Formula & System & Theory & Remark & Segregation energy from a substitutional site in bulk IrAl (negative if bound) [eV] \\
\hline
Ta substituting for Al at the Σ5 (310)[001] symmetric tilt grain boundary in IrAl with the CsCl structure & solute swapped for an Al atom 2.0 Å from the plane of the boundary, one per 0.85 nm² of boundary area & r²SCAN & not checked against measurements & -1.44 \\